## In2MgSiN4 [I-42m, no. 121]
r2SCAN results
ρ: 5.420 g cm⁻³
mean nearest-neighbour (NN) spacing: 1.905 Å
unit-cell parameter a: 4.786 Å
c-axis lattice parameter: 9.045 Å
mean bond length between the In site and its 4 nearest neighbours: 2.146 Å

## InAu2RhLa4 [R-3m, no. 166]
PBEsol results
computed bandgap energy: 0.0 eV

## Al2ZnB6 [P6/mmm, no. 191], using the MgAl2B6 cell parameters
HSE06 results
near-Fermi-level density of states (DOS, window half-width ≈ 0.2 eV): 0.082 states/eV per atom

## CdCu2SiS4 [Pmn2_1, no. 31], at p = 5 GPa
HSE12 results
computed bandgap energy: 3.0 eV
expt.: CdCu2SiS4 (orthorhombic, Pmn21) at ambient pressure: band gap 2.45 eV